formula; symmetry; case; method; mean transverse normal strain [%]
Al2GaP3; #156; -0.8% uniaxial strain along [0001]; r2SCAN; 0.161
CGe4Sn3; #156; +2% uniaxial strain along [0001]; r2SCAN; -0.316
CuNb2OS5; #1; +3% uniaxial strain along [010]; r2SCAN; -0.831
AlB2P3; P3m1; +0.75% uniaxial strain along [0001]; HSE06; -0.120